Computed values

## In2STe2 [C2/m], electron carriers
HSE06 + SOC results
maximum power factor per unit relaxation time (PF/τ) for Seebeck magnitudes ≥ 100 μV/K at 300 K: 7.3 ×10¹⁰ W/(m K² s)
maximum power factor per unit relaxation time (PF/τ) for Seebeck magnitudes ≥ 100 μV/K at 600 K: 26 ×10¹⁰ W/(m K² s)

## CuDy3GeS7 [P6_3]
r²SCAN results
vibrational Helmholtz free energy at 50 K: 37 meV/atom
vibrational Helmholtz free energy at 100 K: 34 meV/atom
vibrational Helmholtz free energy at 200 K: 17 meV/atom
vibrational Helmholtz free energy at 298 K: -11 meV/atom
vibrational Helmholtz free energy at 600 K: -136 meV/atom
vibrational Helmholtz free energy at 1000 K: -360 meV/atom

## chalcopyrite GaInP2
r2SCAN + SOC results
undoped Seebeck coefficient at 900 K in the density-of-states scattering model: -861 μV/K

## In2S3 (diindium trisulfide) [P6_1], 300 K
r2SCAN+rVV10 results
lattice contribution to the thermal conductivity parallel to a: 2.0 W/(m·K)
lattice contribution to the b-axis thermal conductivity: 2.0 W/(m·K)
lattice thermal conductivity along the c axis: 2.4 W/(m·K)